Calculated properties

| Compound | Symmetry | Theory | Remark | Result |
|---|---|---|---|---|
| NaBSiS4 | I-4 | HLE16 | doubtful | mh* (harmonic average over directions) 1.093 m_e |
| Cd2Hg2Se3Te | P3m1 | N12-SX | doubtful: the gap is so narrow that the bands may be inverted | mh* (harmonic average over directions) 0.095 m_e |
| Be2Zn2Te3S | Cm | DFT (PBEsol) | - | mh* (harmonic average over directions) 0.294 m_e; G_VRH 33.00 GPa; VRH Young's modulus 83.66 GPa; highest zone-center phonon frequency of the computed cell 543.9 cm⁻¹; energy of mixing ΔE_mix (reference states: BeZnS2 and BeZnTe2, both in space group Cm) 56.82 meV atom⁻¹; Poisson's ratio from the Hill-averaged bulk and shear moduli 0.268 |
| CaFI | P4/nmm | r2SCAN meta-GGA | doubtful | mh* (harmonic average over directions) 0.874 m_e |